When an O atom (bonded to 2 In and 2 Ga; 2.89 Å from the defect) at interstitial H (charge +1; as a hydroxyl; nearest metals Ga at 2.4 Å, Ga at 2.5 Å, In at 2.7 Å, Ga at 2.9 Å and Ga at 3.0 Å) in amorphous 2:3:1 indium-gallium-zinc oxide is calculated with HSE06 on r²SCAN geometries (remark: such values missed their lab check; a learned potential made the glass), the ¹⁷O quadrupolar coupling constant C_Q is 3.22 MHz. We ran DD-PBE0 on HSE06 geometries on Nb on Zr's site next to interstitial F in monoclinic ZrO2 in P21/c (charge -1, spin 1/2, about C1 symmetry, nucleus: Zr with 7 O at 2.04 to 2.30 Å, 3.8 Å from the atom with the most spin) (remark: not checked against measurements) and found that its e²qQ/h (⁹¹Zr) is -28.4 MHz. When polar Pca2₁ HfO2 with cation-site fractions of 12.5% Y and 6.25% Mo (stress-free, one Hf26Y4Mo2O64 SQS, monodomain, 1 = long axis, 3 = polarization direction with fluorite as the nonpolar reference) is calculated with r²SCAN+rVV10 (remark: not checked against measurements), the e33 is -1.67 C/m2, the e31 is -2.09 C/m2, the e32 is -1.63 C/m2, the e15 is -0.31 C/m2 and the e24 is 0.64 C/m2. When the homogeneous gas reaction in which ZnCl2 and SiH(CH3)3 swap ligands to yield ZnHCl and SiCl(CH3)3 is calculated with transition-state theory with Eckart tunneling on PW6B95-D3(BJ)//ωB97X-D3(BJ) (remark: not checked against measurements), the log10 k_HPL at 100 °C (k in cm³/molecule/s) is -24.1, the log10 k_HPL at 200 °C (k in cm³/molecule/s) is -21.9, the log10 k_HPL at 300 °C (k in cm³/molecule/s) is -20.4 and the log10 k_HPL at 400 °C (k in cm³/molecule/s) is -19.3.